| formula | space group | system | functional | remark | result |
|---|---|---|---|---|---|
| MoWN2 | P-3m1 | under biaxial strain of +2.4% in the (0001) plane | DFT (r2SCAN) | - | near-Fermi-level density of states (DOS, window half-width ≈ 0.2 eV) 0.437 states/eV per atom; mean carrier speed at the Fermi energy 7.173 10⁵ m/s |
| NbWSe4 | P-6m2 | - | vdW-DF-cx | - | near-Fermi-level density of states (DOS, window half-width ≈ 0.2 eV) 0.461 states/eV per atom |
| Hf4N3 | I4/mmm | under biaxial strain of +1% in the (001) plane, other dimensions fixed | DFT (r2SCAN) | - | near-Fermi-level density of states (DOS, window half-width ≈ 0.2 eV) 0.437 states/eV per atom; total energy per atom referenced to zero strain 4.683 meV per atom; average in-plane stress (tensile positive) 5.458 GPa |
| BiAu2 | P6_3/mmc | at 1.5 GPa | DFT (r2SCAN) | - | near-Fermi-level density of states (DOS, window half-width ≈ 0.2 eV) 0.345 states/eV per atom |
| Zr2SiGe | Immm | fixed Ti2SiGe cell | vdW-DF-cx | - | near-Fermi-level density of states (DOS, window half-width ≈ 0.2 eV) 0.405 states/eV per atom; mean carrier speed at the Fermi energy 5.646 10⁵ m/s |
| Mo4As3P | C2 | under biaxial strain of +0.5% in the (100) plane | DFT-LDA | - | near-Fermi-level density of states (DOS, window half-width ≈ 0.2 eV) 0.667 states/eV per atom; total energy per atom referenced to zero strain 0.988 meV per atom; average in-plane stress (tensile positive) 2.200 GPa |
| alpha-Ta2C | - | - | DFT (PBEsol) | - | near-Fermi-level density of states (DOS, window half-width ≈ 0.2 eV) 0.239 states/eV per atom; mean carrier speed at the Fermi energy 3.995 10⁵ m/s |
| SnFe3Mn3Ge | P-6m2 | at 5 GPa | DFT (PBEsol) | - | near-Fermi-level density of states (DOS, window half-width ≈ 0.2 eV) 0.810 states/eV per atom; near-E_F spin polarization 21.00 %; maximum local spin moment 1.705 μ_B |
| PdScCu2 | P4/mmm | - | DFT (PBEsol) | - | near-Fermi-level density of states (DOS, window half-width ≈ 0.2 eV) 0.839 states/eV per atom; mean carrier speed at the Fermi energy 3.067 10⁵ m/s |
| Cs4Si3Se3 | Fmm2 | - | DFT (PBEsol) | - | near-Fermi-level density of states (DOS, window half-width ≈ 0.2 eV) 0.268 states/eV per atom |
| NbTaAsP | Imm2 | under biaxial strain of -1.2% in the (010) plane | PW91 | - | near-Fermi-level density of states (DOS, window half-width ≈ 0.2 eV) 0.143 states/eV per atom |
| SnRuSr2O6 | P4/mmm | at 2 GPa | DFT (PBE) | not the ground state | near-Fermi-level density of states (DOS, window half-width ≈ 0.2 eV) 0.306 states/eV per atom |